DFT results

1. Ga2SiSe in I-42d: DFT-r2SCAN largest longitudinal component of the piezoelectric stress tensor in any direction 0.46 C/m2, largest longitudinal piezoelectric charge coefficient 4.8 pC/N, maximum shear piezoelectric coefficient d 8.5 pC/N, hydrostatic charge coefficient dh (absolute value) 0.0 pC/N, maximum longitudinal g coefficient 37.0 mV m/N, highest thickness coupling coefficient k_t² 1.3 %
2. Cs3BiSe3 in P2_13, #198: r2SCAN+rVV10 and r2SCAN largest longitudinal component of the piezoelectric stress tensor in any direction 0.01 C/m2, largest longitudinal piezoelectric charge coefficient 1.0 pC/N, maximum shear piezoelectric coefficient d 1.7 pC/N, hydrostatic charge coefficient dh (absolute value) 0.0 pC/N, maximum longitudinal g coefficient 14.6 mV m/N, highest thickness coupling coefficient k_t² 0.0 %
3. NaSm3GeS7 in P6_3, #173: DFT-r2SCAN largest longitudinal component of the piezoelectric stress tensor in any direction 1.61 C/m2, largest longitudinal piezoelectric charge coefficient 37.8 pC/N, maximum shear piezoelectric coefficient d 41.9 pC/N, hydrostatic charge coefficient dh (absolute value) 7.1 pC/N, maximum longitudinal g coefficient 158 mV m/N, highest thickness coupling coefficient k_t² 15.1 %
4. Zr11VO24 in P1, #1: r2SCAN+U and HSE06 largest longitudinal component of the piezoelectric stress tensor in any direction 0.47 C/m2, largest longitudinal piezoelectric charge coefficient 2.2 pC/N, maximum shear piezoelectric coefficient d 3.6 pC/N, hydrostatic charge coefficient dh (absolute value) 1.2 pC/N, maximum longitudinal g coefficient 12.8 mV m/N, highest thickness coupling coefficient k_t² 0.3 %
5. CAs2O5 in P1, #1: r2SCAN+rVV10 and r2SCAN largest longitudinal component of the piezoelectric stress tensor in any direction 0.80 C/m2, largest longitudinal piezoelectric charge coefficient 28.6 pC/N, maximum shear piezoelectric coefficient d 50.3 pC/N, hydrostatic charge coefficient dh (absolute value) 20.7 pC/N, maximum longitudinal g coefficient 448 mV m/N, highest thickness coupling coefficient k_t² 24.3 %
6. Mn6O7F5 in Cm, #8: r2SCAN+U and HSE06 largest longitudinal component of the piezoelectric stress tensor in any direction 0.37 C/m2, largest longitudinal piezoelectric charge coefficient 3.2 pC/N, maximum shear piezoelectric coefficient d 3.3 pC/N, hydrostatic charge coefficient dh (absolute value) 2.8 pC/N, maximum longitudinal g coefficient 37.7 mV m/N, highest thickness coupling coefficient k_t² 1.3 %
7. TlSmP2Se6 in P2_1, #4: r2SCAN+rVV10 and r2SCAN largest longitudinal component of the piezoelectric stress tensor in any direction 0.15 C/m2, largest longitudinal piezoelectric charge coefficient 3.8 pC/N, maximum shear piezoelectric coefficient d 5.9 pC/N, hydrostatic charge coefficient dh (absolute value) 2.2 pC/N, maximum longitudinal g coefficient 35.5 mV m/N, highest thickness coupling coefficient k_t² 0.4 %
8. K3Na2LiTeO6 in Cc, #9: DFT-r2SCAN largest longitudinal component of the piezoelectric stress tensor in any direction 0.73 C/m2, largest longitudinal piezoelectric charge coefficient 8.5 pC/N, maximum shear piezoelectric coefficient d 12.3 pC/N, hydrostatic charge coefficient dh (absolute value) 3.5 pC/N, maximum longitudinal g coefficient 69.8 mV m/N, maximum effective transverse piezoelectric coefficient e31,f 0.53 C/m2
9. KBi2CuS4 in Cmc2_1, #36: DFT-r2SCAN largest longitudinal component of the piezoelectric stress tensor in any direction 2.10 C/m2, largest longitudinal piezoelectric charge coefficient 48.7 pC/N, maximum shear piezoelectric coefficient d 36.0 pC/N, hydrostatic charge coefficient dh (absolute value) 61.7 pC/N, maximum longitudinal g coefficient 115 mV m/N, highest thickness coupling coefficient k_t² 27.3 %
10. 4H-aluminium nitride: DFT-r2SCAN largest longitudinal component of the piezoelectric stress tensor in any direction 0.99 C/m2, largest longitudinal piezoelectric charge coefficient 2.8 pC/N, maximum shear piezoelectric coefficient d 3.7 pC/N, hydrostatic charge coefficient dh (absolute value) 0.3 pC/N, maximum longitudinal g coefficient 35.3 mV m/N, highest thickness coupling coefficient k_t² 2.9 %
11. Ag6Mo2O7ClF3 in P3m1, #156: DFT-r2SCAN largest longitudinal component of the piezoelectric stress tensor in any direction 0.11 C/m2, hydrostatic charge coefficient dh (absolute value) 0.5 pC/N, highest thickness coupling coefficient k_t² 0.2 %, maximum effective transverse piezoelectric coefficient e31,f 0.31 C/m2, highest figure of merit for piezoelectric energy harvesting 0.86 GPa
12. AgCd2AlS4 in I-42m, #121: DFT-r2SCAN largest longitudinal component of the piezoelectric stress tensor in any direction 0.37 C/m2, largest longitudinal piezoelectric charge coefficient 6.9 pC/N, maximum shear piezoelectric coefficient d 13.8 pC/N, hydrostatic charge coefficient dh (absolute value) 0.0 pC/N, maximum longitudinal g coefficient 86.7 mV m/N, highest thickness coupling coefficient k_t² 1.7 %
13. In3CrS6 in R3: r2SCAN and PBEsol+U largest longitudinal component of the piezoelectric stress tensor in any direction 0.29 C/m2, largest longitudinal piezoelectric charge coefficient 2.6 pC/N, maximum shear piezoelectric coefficient d 4.3 pC/N, hydrostatic charge coefficient dh (absolute value) 1.9 pC/N, maximum longitudinal g coefficient 13.6 mV m/N, highest thickness coupling coefficient k_t² 0.3 %
14. ZnBeTe2 in Pmc2_1, #26: r2SCAN+rVV10 and r2SCAN largest longitudinal component of the piezoelectric stress tensor in any direction 0.19 C/m2, largest longitudinal piezoelectric charge coefficient 1.8 pC/N, maximum shear piezoelectric coefficient d 2.0 pC/N, hydrostatic charge coefficient dh (absolute value) 0.6 pC/N, maximum longitudinal g coefficient 20.9 mV m/N, highest thickness coupling coefficient k_t² 0.3 %
15. Ag2B2Se3S in C2, #5: DFT-r2SCAN largest longitudinal component of the piezoelectric stress tensor in any direction 0.33 C/m2, hydrostatic charge coefficient dh (absolute value) 1.5 pC/N, highest thickness coupling coefficient k_t² 0.9 %, maximum effective transverse piezoelectric coefficient e31,f 0.73 C/m2
16. KNiP3O9 in R3: r2SCAN+U and HSE06 largest longitudinal component of the piezoelectric stress tensor in any direction 0.13 C/m2, largest longitudinal piezoelectric charge coefficient 1.8 pC/N, maximum shear piezoelectric coefficient d 3.2 pC/N, hydrostatic charge coefficient dh (absolute value) 1.5 pC/N, maximum longitudinal g coefficient 43.2 mV m/N, highest thickness coupling coefficient k_t² 0.4 %
17. HgCd7Te8 in F-43m, #216: r2SCAN+rVV10 and r2SCAN largest longitudinal component of the piezoelectric stress tensor in any direction 0.11 C/m2, largest longitudinal piezoelectric charge coefficient 2.7 pC/N, maximum shear piezoelectric coefficient d 4.7 pC/N, hydrostatic charge coefficient dh (absolute value) 0.0 pC/N, maximum longitudinal g coefficient 26.3 mV m/N, highest thickness coupling coefficient k_t² 0.2 %
18. SrGaPO in P6_3mc, #186: DFT-r2SCAN largest longitudinal component of the piezoelectric stress tensor in any direction 0.51 C/m2, largest longitudinal piezoelectric charge coefficient 5.2 pC/N, maximum shear piezoelectric coefficient d 12.0 pC/N, hydrostatic charge coefficient dh (absolute value) 2.7 pC/N, maximum longitudinal g coefficient 48.5 mV m/N, highest thickness coupling coefficient k_t² 1.9 %
19. Bi2ScInO6 in R3: DFT-r2SCAN largest longitudinal component of the piezoelectric stress tensor in any direction 4.61 C/m2, largest longitudinal piezoelectric charge coefficient 89.0 pC/N, maximum shear piezoelectric coefficient d 167 pC/N, hydrostatic charge coefficient dh (absolute value) 33.4 pC/N, maximum longitudinal g coefficient 125 mV m/N, highest thickness coupling coefficient k_t² 39.6 %
20. BaMg2BiSb in P3m1: r2SCAN+rVV10 and r2SCAN largest longitudinal component of the piezoelectric stress tensor in any direction 0.00 C/m2, largest longitudinal piezoelectric charge coefficient 0.1 pC/N, maximum shear piezoelectric coefficient d 0.3 pC/N, hydrostatic charge coefficient dh (absolute value) 0.2 pC/N, maximum longitudinal g coefficient 1.0 mV m/N, highest thickness coupling coefficient k_t² 0.0 %
21. Sr5Ca3Si4 in Pm, #6: DFT-r2SCAN largest longitudinal component of the piezoelectric stress tensor in any direction 0.21 C/m2, largest longitudinal piezoelectric charge coefficient 5.0 pC/N, maximum shear piezoelectric coefficient d 7.6 pC/N, hydrostatic charge coefficient dh (absolute value) 1.4 pC/N, maximum longitudinal g coefficient 24.1 mV m/N, highest thickness coupling coefficient k_t² 0.3 %
22. MgFe3Cr8O16 in P-4m2: r2SCAN+U and HSE06 largest longitudinal component of the piezoelectric stress tensor in any direction 0.09 C/m2, largest longitudinal piezoelectric charge coefficient 0.5 pC/N, maximum shear piezoelectric coefficient d 1.4 pC/N, hydrostatic charge coefficient dh (absolute value) 0.0 pC/N, maximum longitudinal g coefficient 4.3 mV m/N, highest thickness coupling coefficient k_t² 0.0 %
23. Mg2Cd3TeS4 in I-4m2: r2SCAN+rVV10 and r2SCAN largest longitudinal component of the piezoelectric stress tensor in any direction 0.29 C/m2, largest longitudinal piezoelectric charge coefficient 6.2 pC/N, maximum shear piezoelectric coefficient d 13.3 pC/N, hydrostatic charge coefficient dh (absolute value) 0.0 pC/N, maximum longitudinal g coefficient 81.8 mV m/N, highest thickness coupling coefficient k_t² 1.3 %
24. V3WSe8 in Cm, #8: r2SCAN+U+rVV10 and PBEsol+U largest longitudinal component of the piezoelectric stress tensor in any direction 0.84 C/m2, largest longitudinal piezoelectric charge coefficient 6.5 pC/N, maximum shear piezoelectric coefficient d 12.2 pC/N, hydrostatic charge coefficient dh (absolute value) 5.6 pC/N, maximum longitudinal g coefficient 36.7 mV m/N, highest thickness coupling coefficient k_t² 1.6 %